TiN (space group Fm-3m, cubic), vacancy-mediated migration of Y, on Ti's site, paired with a vacancy of Ti, rich limits set by the pure elements or spontaneous vacancies, ignoring other compounds
functional: PBEsol on r2SCAN geometries
remark: the same calculation in r2SCAN missed its lab check; diffusion in real samples may be far faster
activation energy of diffusion with equilibrium vacancies (Ti-rich): 6.23 eV
activation energy of diffusion with equilibrium vacancies (N-rich): 3.69 eV

PtAl2 (space group Fm-3m), Mn migration by the vacancy mechanism, on Al's site, paired with a vacancy of Al, rich limits set by the pure elements or spontaneous vacancies, ignoring other compounds
functional: optB86b-vdW on r2SCAN geometries
remark: the same calculation in r2SCAN missed its lab check; diffusion in real samples may be far faster
activation energy of diffusion with equilibrium vacancies (Pt-rich): 1.91 eV
activation energy of diffusion with equilibrium vacancies (Al-rich): 3.23 eV

TiSi2 (space group Fddd), Rh migration by the vacancy mechanism, starting from Rh on Si's site and a vacancy of Si, whose lowest pair has Rh moved to Ti's site, axes a < b < c, rich limits set by the pure elements or spontaneous vacancies, ignoring other compounds
functional: optB86b-vdW on r2SCAN geometries
remark: the same calculation in r2SCAN missed its lab check; diffusion in real samples may be far faster
activation energy of diffusion with equilibrium vacancies (Ti-rich): 1.90 eV
activation energy of diffusion with equilibrium vacancies (Si-rich): 2.73 eV

Ti2N (space group P42/mnm), Nb migration by the vacancy mechanism, on Ti's site, paired with a vacancy of Ti, rich limits set by the pure elements or spontaneous vacancies, ignoring other compounds
functional: DFT (r2SCAN)
remark: this method missed its lab check; diffusion in real samples may be far faster
activation energy of diffusion with equilibrium vacancies (Ti-rich): 6.56 eV
activation energy of diffusion with equilibrium vacancies (N-rich): 4.36 eV

Ni2Si (space group Pnma), Sn migration by the vacancy mechanism, on Ni's site, paired with a vacancy of Ni, axes b < a < c, rich limits set by the pure elements or spontaneous vacancies, ignoring other compounds
functional: optB86b-vdW on r2SCAN geometries
remark: the same calculation in r2SCAN missed its lab check; an upper bound; diffusion in real samples may be far faster
activation energy of diffusion with equilibrium vacancies (Ni-rich): 2.02 eV
activation energy of diffusion with equilibrium vacancies (Si-rich): 1.21 eV

RhAl (space group Pm-3m), Os migration by the vacancy mechanism, starting from Os on Al's site and a vacancy of Al, whose lowest pair has Os moved to Rh's site, rich limits set by the pure elements or spontaneous vacancies, ignoring other compounds
functional: DFT (r2SCAN)
remark: this method missed its lab check; an upper bound; diffusion in real samples may be far faster
activation energy of diffusion with equilibrium vacancies (Rh-rich): 1.92 eV
activation energy of diffusion with equilibrium vacancies (Al-rich): 3.71 eV

NbN (space group P-6m2, hexagonal), vacancy-mediated migration of Os, on N's site, paired with a vacancy of N, rich limits set by the pure elements or spontaneous vacancies, ignoring other compounds
functional: DFT (r2SCAN)
remark: this method missed its lab check; may not be converged with the cell's size; diffusion in real samples may be far faster
activation energy of diffusion with equilibrium vacancies (Nb-rich): 3.41 eV
activation energy of diffusion with equilibrium vacancies (N-rich): 6.07 eV

Ta2AlC (space group P63/mmc), Fe migration by the vacancy mechanism, on Al's site, paired with a vacancy of Al
functional: DFT (r2SCAN)
remark: this method missed its lab check; diffusion in real samples may be far faster
activation energy of diffusion with equilibrium vacancies (against bulk Al): 3.89 eV